Computed values

Compound  System  Theory  Remark  Result
gaseous Hf(NH3)  name: amminehafnium  binary-encounter-Bethe (BEB) theory on G0W0 levels//ωB97X-D3(BJ)  not checked against measurements  total electron ionization cross section at 8 eV 3.61 Å²; total electron ionization cross section at 10 eV 5.90 Å²; total electron ionization cross section at 12 eV 7.58 Å²; total electron ionization cross section at 15 eV 9.35 Å²; total electron ionization cross section at 20 eV 11.2 Å²; total electron ionization cross section at 30 eV 12.9 Å²
gaseous Rh(acac)(chd)  name: (acetylacetonato)(1,3-cyclohexadiene)rhodium  binary-encounter-Bethe (BEB) theory on Hartree-Fock orbitals with an ωB97M-V threshold  not checked against measurements  total electron ionization cross section at 8 eV 0.127 Å²